Within r²SCAN, the monoclinic ScBiO3 (001) surface [P21/c, #14] (7.5 Å thick layer) is found to have a surface energy of 0.5 J/m².